DFT results

NO(ads) on Ir(111) precovered with cyclopentadienyl (Cp) groups at 1.9 per nm², 1.61 nm² cell by RPBE//rev-vdW-DF2 (remark: the same calculation in rev-vdW-DF2 missed its lab check on clean surfaces; the layer has a lower arrangement that the search missed; the clean surface's cell may differ in width) → change in adsorbate binding energy from the clean surface (positive = weakened, negative = strengthened) 0.04 eV
HCHO on EtCp-precovered Ru(0001) (1.9 EtCp/nm²), 1.59 nm² cell by rev-vdW-DF2 (remark: this method missed its lab check on clean surfaces; the clean surface's cell may differ in width) → change in adsorbate binding energy from the clean surface (positive = weakened, negative = strengthened) 0.00 eV
adsorbed NbI$_{5}$ on the Si-terminated (10-12) surface of NbSi$_{2}$ at a preadsorbed Si coverage of 13.7 atoms nm⁻², 1.53 nm² cell by rev-vdW-DF2 (remark: this method missed its lab check on clean surfaces; the surface itself rearranges; an adsorbed state may be short-lived; it may split as it lands; the layer has a lower arrangement that the search missed) → change in adsorbate binding energy from the clean surface (positive = weakened, negative = strengthened) 0.84 eV
SiH$_{3}$N(CH$_{3}$)$_{2}$/PF$_{3}$-covered tetragonal MoSi$_{2}$(112) (Si-terminated, 4.0 PF$_{3}$/nm²), 1.24 nm² cell by r²SCAN+rVV10//rev-vdW-DF2 (remark: the same calculation in rev-vdW-DF2 missed its lab check on clean surfaces; the surface itself rearranges; the layer rearranges into a lower form than its reference; an adsorbed state may be short-lived; the layer has a lower arrangement that the search missed; the search may have missed a lower arrangement of the layer; it binds differently on the clean surface) → change in adsorbate binding energy from the clean surface (positive = weakened, negative = strengthened) 0.85 eV
SiH$_{4}$ adsorbed on Si-terminated CoSi$_{2}$(111) precovered with 1.3 iPr-amd per nm², 1.49 nm² cell, iPr-amd: N,N'-diisopropylacetamidinate by rev-vdW-DF2 (remark: this method missed its lab check on clean surfaces; the clean surface's cell may differ in width) → change in adsorbate binding energy from the clean surface (positive = weakened, negative = strengthened) -0.03 eV
HF adsorbate on RuSi(110) in the CsCl structure, terminated by both Ru and Si, carrying 14.4 preadsorbed F per nm², 0.97 nm² cell by optB88-vdW//rev-vdW-DF2 (remark: the same calculation in rev-vdW-DF2 missed its lab check on clean surfaces; the surface itself rearranges; the layer rearranges into a lower form than its reference; an adsorbed state may be short-lived; the layer has a lower arrangement that the search missed; the search may have missed a lower arrangement of the layer; may include a further rebuilding of the surface; the layer is metastable; it binds differently on the clean surface) → change in adsorbate binding energy from the clean surface (positive = weakened, negative = strengthened) -0.13 eV
MoCl$_{5}$ adsorbed on the Si-terminated Mo$_{3}$Si(110) surface pre-covered by 14.8 H nm⁻², 1.35 nm² cell by RPBE//rev-vdW-DF2 (remark: the same calculation in rev-vdW-DF2 missed its lab check on clean surfaces; the layer rearranges into a higher form than its reference, and a lower one may exist; it may split as it lands) → change in adsorbate binding energy from the clean surface (positive = weakened, negative = strengthened) 0.67 eV
COOH on EtCp-precovered Rh(211) (1.7 EtCp/nm²), 1.78 nm² cell by RPBE//rev-vdW-DF2 (remark: the same calculation in rev-vdW-DF2 missed its lab check on clean surfaces; the clean surface's cell may differ in width) → change in adsorbate binding energy from the clean surface (positive = weakened, negative = strengthened) -0.15 eV
AlH(CH$_{3}$)$_{2}$* on Al-terminated θ-CuAl$_{2}$(001) with 2.2 dmap/nm², 1.83 nm² cell, dmap: 1-dimethylamino-2-propoxide by rev-vdW-DF2 (remark: this method missed its lab check on clean surfaces; the layer rearranges into a higher form than its reference, and a lower one may exist; the clean surface's cell may differ in width; it binds differently on the clean surface) → change in adsorbate binding energy from the clean surface (positive = weakened, negative = strengthened) 0.18 eV
SiH$_{2}$CH$_{3}$* on Ni/Si-terminated NiSi(111) with 1.9 EtCp/nm², 1.54 nm² cell by r²SCAN+rVV10//rev-vdW-DF2 (remark: the same calculation in rev-vdW-DF2 missed its lab check on clean surfaces; the clean surface's cell may differ in width) → change in adsorbate binding energy from the clean surface (positive = weakened, negative = strengthened) 0.06 eV
Al(CH3)3 adsorbed on Al/Sc-terminated Al3Sc(111) precovered with 7.7 Br per nm², 1.16 nm² cell by optB88-vdW//rev-vdW-DF2 (remark: the same calculation in rev-vdW-DF2 missed its lab check on clean surfaces; it binds differently on the clean surface) → change in adsorbate binding energy from the clean surface (positive = weakened, negative = strengthened) 0.50 eV
SiHCl$_{2}$/CH$_{3}$-covered tetragonal WSi$_{2}$(112) (Si-terminated, 4.8 CH$_{3}$/nm²), 1.24 nm² cell by optB88-vdW//rev-vdW-DF2 (remark: the same calculation in rev-vdW-DF2 missed its lab check on clean surfaces; the surface itself rearranges; the layer rearranges into a higher form than its reference, and a lower one may exist; an adsorbed state may be short-lived) → change in adsorbate binding energy from the clean surface (positive = weakened, negative = strengthened) 0.80 eV